Calculated properties

Task: estimate the LDA result for rhombohedral MgB2GeO6 (space group R-3).
Answer: directional harmonic mean hole mass ⟨1/m_h*⟩⁻¹ 1.413 mₑ, modulus of rigidity (Hill average) 107.2 GPa, E_VRH 266.9 GPa, elastic constant C11 419.0 GPa and elastic constant C12 119.1 GPa

Task: estimate the vdW-DF2 result for monoclinic ordered Sc0.25Al0.75N (space group Pm) (ε_biax = +1% in the (100) plane).
Answer: volume per atom 12.1 Å^3/atom

Q: What does OFR2 give for cubic FeMn2Si (space group F-43m) (remark: not the ground state; doubtful)?
A: The net magnetic moment μ is 0.50 μ_B/atom.

Q: What does PBEsol give for cubic GaAgHf2 (space group Fm-3m)?
A: The formation energy from the elements is -0.21 eV atom⁻¹.